Simulation summary

the gas-phase reaction between ScBr₃ and CH₃ yielding ScBr₂ and CH₃Br by abstraction was studied in ωB97X-D3(BJ), where its reacting Sc-Br bond length in reactant 1 equals 2.41 Å, its BO_Mayer(Sc–Br) of the reacting bond in reactant 1 equals 1.12 and its Sc partial charge in the first reactant (Hirshfeld scheme) equals 0.59 e.